DFT results

Compound & Space group & System & Method & Remark & Formation energy E_f [eV] \\
\hline
Hf3ZrCN3 & I4mm & V_Hf⁰ center (next to 2 C and 4 N), 32-site supercell, all Δμ = 0 relative to the elemental phases & MACE-MPA-0 (machine-learned potential) & - & 3.77 \\
WMo2TiSe8 & P-6m2 & V_Se⁰ center (site 4 of 4), 36-site supercell, all Δμ = 0 relative to the elemental phases & MACE-MPA-0 (machine-learned potential) & doubtful: it includes the strain energy of another functional's geometry & 2.55 \\
Mo2S3Se & P-3m1 & Se_i⁰ center, 36-site supercell, all Δμ = 0 relative to the elemental phases & PET-OMat-S+D3(BJ) (machine-learned potential) & - & 2.07 \\
InGaSe2 & P4/mmm & neutral Se vacancy (next to 2 Ga and 4 In), 32-atom cell, from the pure elements & MACE-MPA-0 (machine-learned potential) & - & 1.26 \\
PbCdSSe & R3m & neutral Pb vacancy, 28-atom cell, from the pure elements & PBEsol & doubtful: it includes the strain energy of another functional's geometry & 2.62 \\
WMo3N4 & P-6m2 & V_N⁰ center (next to 3 Mo and 3 W), 32-site supercell, all Δμ = 0 relative to the elemental phases & PBEsol & - & 1.90 \\
MgZnSe2 & P3m1 & neutral Zn vacancy, 36-atom cell, from the pure elements & SevenNet-0 (machine-learned potential) & - & 2.67 \\
WMoN2 & P3m1 & V_Mo⁰ center, 36-site supercell, all Δμ = 0 relative to the elemental phases & PBE & doubtful: it includes the strain energy of another functional's geometry & 1.37 \\
Zn4SeS3 & P-43m & V_Se⁰ center, 32-site supercell, all Δμ = 0 relative to the elemental phases & r2SCAN & - & 3.94 \\
Li2Mg4PtNi & R-3m & V_Li⁰ center, 32-site supercell, all Δμ = 0 relative to the elemental phases & MACE-MPA-0 (machine-learned potential) & - & 0.50 \\
WP & I41md & neutral W vacancy, 36-atom cell, W-rich & PBEsol & - & 0.39 \\
defect chalcopyrite HgIn2Te4 & I-4 & H_i⁰ center, 35-site supercell, all Δμ = 0 relative to the elemental phases & LDA & doubtful: it includes the strain energy of another functional's geometry & 1.14 \\